First-principles data

bare a-InGaZnO$_{4}$ surface, C atom (bonded to 2 H, C and In; one of 2 alike) of intact adsorbed InEt3, coverage 0.86 per nm²
functional: HSE06 ΔSCF on r²SCAN+rVV10 geometries
remark: its lab check passed, but had no case like this; one small patch, and a learned potential made the glass; at best metastable, as a reacted form is lower
C 1s core-level binding energy (CLBE, from the surface's pre-adsorption vacuum level, aligned to one measured peak): 289.22 eV